ScBr2Cl (space group C2/m, #12) by r2SCAN+rVV10 → mean Bader charge (Sc) 1.95 e, mean Bader charge (Br) -0.63 e, mean Bader charge (Cl) -0.68 e
CaNi6Zn6 (space group Immm) by r2SCAN → electrons per atom (filled shells, Ni 3d) 9.0, band centre from the Fermi level (filled shells, Ni 3d) -1.69 eV, electrons per atom (filled shells, Zn 3d) 10, band centre from the Fermi level (filled shells, Zn 3d) -7.37 eV
Sr3Pt7Au2 (space group R-3m, #166) by r2SCAN → plasma frequency 3.15 eV, rms Fermi velocity 3.61 ×10⁵ m/s, resistivity times mean free path 19.5 ×10⁻¹⁶ Ω m², lowest plasma frequency 2.82 eV, highest plasma frequency 3.30 eV, resistivity times mean free path along best axis 18.6 ×10⁻¹⁶ Ω m²
RbBeAmF6 (space group P21/m) by r2SCAN shifted to the HSE06 gap → onset of direct absorption at 1 per μm 7.14 eV, calculated onset above band gap 3.31 eV, onset of direct absorption at 10 per μm 7.63 eV, direct absorption at 589 nm 0.00 per μm, efficiency of an ideal solar cell 0.5 μm thick by direct absorption 0.0 %